Crystal, Space group, Case, Functional, Total spin-up minus spin-down population of the B atoms [electrons], Total spin-up minus spin-down population of the C atoms [electrons], Total spin-up minus spin-down population of the N atoms [electrons], Total spin-up minus spin-down population of the S atoms [electrons]
BN, F-43m, "C on N's site next to S on N's site, charge +1, spin 1/2, about Cs symmetry", DD-PBE0 on HSE06 geometries, 0.22, 0.35, 0.34, 0.09